Calculated properties

compound; system; functional; remark; principal ¹H hyperfine value (smallest in size) [MHz]; principal ¹H hyperfine value (middle in size) [MHz]; principal ¹H hyperfine value (largest in size) [MHz]
ferroelectric orthorhombic HfO2; defect pair of a F substitutional on O and the H interstitial (F_O–H_i), charge -1, spin 1/2, on the O site with 3 Hf at a mean 2.10 Å, about C1 symmetry, nucleus: H with 3 Hf at 1.98 to 2.19 Å, 1 F at 2.09 Å and 1 O at 2.22 Å, part of the defect, 1.98 Å from the atom with the most spin; DFT-HSE06; "this charge is never the stable one; the electron may be partly the host's own"; -9.00; -23.1; -30.2